Calculated properties

| Formula | System | Functional | Remark | Result |
|---|---|---|---|---|
| α-cristobalite SiO2(101) with 4.9 single silanols per nm² | band of the Ge-O stretch of O bonded to Ge and Hf (mixed with the Hf-O stretch of O bonded to Ge and Hf; one mode per cell) at the reacting site after the step Ge-O-H* + HfCl4 → Ge-O-HfCl3* + HCl (earlier: GeCl4 binds at O-H and loses Cl as HCl, then H2O replaces the grafted group's Cl with OH, releasing HCl (three times)), 1.6 nm² cell | rev-vdW-DF2 | the product may have lower forms | mean length of the stretching bonds 1.757 Å |
| β-Si₃N₄(0001) with NH₂ and NH coverages of 6.0 and 6.0 nm⁻² | band of the symmetric N-H stretch of NH2 bonded to Si (one mode per cell) at the reacting site after the step Ru(chd)(CO)3 → Ru(chd)(CO)2* + CO (chd = 1,3-cyclohexadiene), cell area 1.5 nm² | DFT (PBEsol) | the product may have lower forms | mean length of the stretching bonds 1.024 Å |
| HfO₂(-111) (monoclinic, hydroxylated, terminal OH 2.3/nm², bridging OH 2.3/nm²) | band of the Mo-O stretch of O bonded to Mo (the lower in wavenumber of 2 such; one mode per cell) at the reacting site after the step O-H* + MoOCl4 → O-MoOCl3* + HCl, cell area 1.3 nm² | DFT (PBEsol) | other bonds also changed, which the equation doesn't show; the product may have lower forms | mean length of the stretching bonds 1.720 Å |
| InGaZnO₄ (amorphous, surface OH: 6.9 nm⁻²) | band of the O-H stretch of weakly hydrogen-bonded OH bonded to Ga (one mode per cell) at the reacting site before the step O-H* + MoO2Cl2 → O-MoO2Cl* + HCl, cell area 1.2 nm² | DFT (PBEsol) | one small patch, and a learned potential made the glass | mean length of the stretching bonds 0.985 Å |
| NH₂/H-terminated Si(100)-(2×1) (one of each per dimer, all NH₂ on the same side of the dimer row) | band of the symmetric Si-N stretch of NH bonded to two Si (mixed with the rock of CH3 bonded to Si; Si-C stretch of CH3 bonded to Si; one mode per cell) at the reacting site after the step N-H* + SiMe3(NMe2) → N-SiMe3* + HNMe2, cell area 1.2 nm² | r²SCAN+rVV10 | the product may have lower forms | mean length of the stretching bonds 1.731 Å; Cartesian force constant between the bond's two atoms (along the bond) 19.4 eV/Å²; share of the named motion in the band 31 % |
| hydroxylated α-Al2O3(0001), with 15.3 bridging OH per nm² | band of the symmetric C-H stretch of CH3 bonded to C (one mode per cell) at the reacting site after the step O-H* + Si(nPr)Cl3 → O-Si(nPr)Cl2* + HCl, 1.4 nm² cell | r²SCAN+rVV10 | the product may have lower forms | mean length of the stretching bonds 1.096 Å; Cartesian force constant between the bond's two atoms (along the bond) 29.1 eV/Å² |